{"formula": "RhPtBi2", "sg": "Pm", "xc": "r²SCAN", "Rh 4d contribution to N(EF) in states per eV per Rh atom": 0.58, "Pt 5d contribution to N(EF) in states per eV per Pt atom": 0.26, "Bi 6s contribution to N(EF) in states per eV per Bi atom": 0.047, "Bi 6p contribution to N(EF) in states per eV per Bi atom": 0.37}